Calculated properties

- Ba4Au2AsP [P2/m]: PBEsol+D3 calculated band gap 0.64 eV
- Pb2CdI6 [P-31m], external pressure of 1.5 GPa: HISS+SOC calculated band gap 2.54 eV
- Pt5Ga [Cmmm]: DFT-PBEsol calculated band gap 0.00 eV
- rock-salt CdS [Fm-3m], +1% uniaxial strain along [111], other dimensions held: MS-B86bl calculated band gap 0.52 eV; vs lab value: unstrained CdS (phase not stated): band gap 2.43 eV (298 K, direct, bulk value)
- SrCaO4 [P2/c]: HSEsol calculated band gap 5.24 eV
- rutile-type iridium oxide, -2% [110] uniaxial strain: hybrid DFT (HSE06) calculated band gap 0.00 eV; vs lab value: unstrained IrO2 (rutile, P42/mnm): band gap 0 eV (metallic, no gap)
- Cd2ZnSSe2 [P3m1]: hybrid DFT (HSE06) calculated band gap 1.63 eV
- LaCu [P63/mmc], at the lattice parameters of LaIr: HSEsol calculated band gap 0.00 eV
- TaFeNiGa [I-4m2]: hybrid DFT (HSE06) calculated band gap 0.00 eV
- barium fluorosilicate [R-3m]: B3LYP calculated band gap 10.38 eV
- BaZn2Si2 [P-3m1]: HISS+SOC calculated band gap 0.00 eV
- CdAl4P4Te [R3m], [11-20] axis strained by +2%, remaining dimensions unchanged: DFT-PBEsol (remark: doubtful: the gap is so narrow that the bands may be crossed or inverted) calculated band gap 0.13 eV
- Na2SnGeTe4 [Fmm2]: hybrid DFT (HSE06) calculated band gap 0.90 eV
- Sr3GeO4 [Amm2]: hybrid DFT (HSE06) calculated band gap 3.04 eV
- Rb2Cu2HfS4 [C222], +1.5% [001] uniaxial strain: hybrid DFT (HSE06) (remark: doubtful: the k-points may have missed a band edge, or a crossing of bands) calculated band gap 3.27 eV
- LaPtZnAl2 [I4mm], at the lattice parameters of SrPtZnAl2: HSEsol+SOC calculated band gap 0.00 eV